ZrO2 (polar orthorhombic Pca2₁) doped with Sr on 3.12% of the cation sublattice and charge-balanced by vacancies on 1.56% of O sites, (111) film, εxx = εyy = -3%, single SQS cell (Zr31SrO63) by DFT (LDA) (remark: not checked against measurements) -> mean static k value at fixed strain 24.6, clamped out-of-plane dielectric constant of the film (static) 26.1, average high-frequency dielectric constant ε∞ 5.45, static dielectric constant for E ∥ a (long axis), clamped cell 20.0, b-axis static k value at fixed strain 24.0, static k value along the polar c axis at fixed strain 29.7
cyclo[CH(SiI3)CHCHCHCH] adsorbed on Ni/Si-terminated NiSi(010) (axes b < a < c) by optB88-vdW//rev-vdW-DF2 (remark: the same calculation in rev-vdW-DF2 missed its lab check) -> adsorption energy ΔE_ads (exothermic negative) -2.51 eV, formation energy referenced to gas-phase HI, SiH4, CH4 and H2 1.20 eV
amorphous InGaZnO4, Ga atom (bonded to 4 O; 3.89 Å from the defect) at an O vacancy (charge 0; the missing O was bonded to 2 In and 1 Ga; nearest metals In at 1.9 Å, In at 1.9 Å, Ga at 3.0 Å, In at 3.1 Å and Ga at 3.5 Å) by LAK on r2SCAN geometries (remark: such values missed their lab check; a learned potential made the glass) -> C_Q(⁷¹Ga) 15.3 MHz
gas-phase dissociative electron attachment e⁻ + Me2SO → CH3SO⁻ + CH3, parent molecule: dimethyl sulfoxide by CCSD(T)//ωB97X-D3(BJ) (remark: not checked against measurements) -> 0 K thermochemical threshold energy 1.21 eV
TiN(111)/m-HfO2(001)/TiN(111) stack, O atom (bonded to 3 Hf at 2.00 to 2.14 Å; 3.1 Å into the monoclinic HfO2(001) from the electrode's outer plane) in a stack by r2SCAN ΔSCF (remark: atoms' shifts narrowly missed their lab check; one small model of the interface; the shift's zero is unsure by a few tenths of an eV) -> O 1s core-level shift with respect to the mean binding energy 3–5.5 Å from the metal in m-HfO2(001) -0.53 eV
amorphous Ta2O5 with 4.7 OH per nm², reaction O-H* + Ru(EtCp)(NC4H4) → O-Ru(EtCp)* + pyrrole (Ru(EtCp)(NC4H4) = (ethylcyclopentadienyl)(pyrrolyl)ruthenium), 1.27 nm² cell, gas at 10 Pa by transition-state theory on HSE06-D3(BJ)//r2SCAN+rVV10 (remark: not checked against measurements; one patch of a glass that a learned potential made; the slab has a lower form) -> activation energy from the local Arrhenius slope for gaseous product desorption at 250 °C 0.91 eV, log10 of the desorption rate constant of the gaseous product in s⁻¹ at 250 °C 8.5
elementary step SiHCl* + * → SiH* + Cl* on tetragonal WSi2(112) with Si termination by harmonic transition-state theory on r2SCAN+rVV10//rev-vdW-DF2 (remark: the same calculation in rev-vdW-DF2 missed its lab check on barriers; a lower minimum than the products' lies just after the saddle) -> log10 of the site-normalized backward rate constant in s⁻¹ at unit coverages, 300 °C 6.5
the aqueous cleavage of the Si-H bond of SiH(SiH3)2-H (a cluster model of silicon) by HF2⁻, no further explicit waters, etchant at 1 mol/L, associative path by LC-ωPBE-D3(BJ)/SMD//B3LYP-D4 (remark: this method missed its lab check; with so few waters the separated reactants lie too high, so the etchant seems too reactive) -> Gibbs free energy of association of the separated reactants into the reactant complex at 25 °C 29.4 kJ mol⁻¹, Gibbs free energy of the first transition state (Si-F bond formation) relative to the separated reactants at 25 °C 91.0 kJ mol⁻¹, Gibbs free energy change for forming the intermediate adduct from the separated reactants at 25 °C 60.9 kJ mol⁻¹, G(TS2) − G(separated reactants) for the Si–H bond-breaking and H-transfer step at 25 °C 73.4 kJ mol⁻¹, free energy of the product complex with respect to the isolated reactants at 25 °C -44.2 kJ mol⁻¹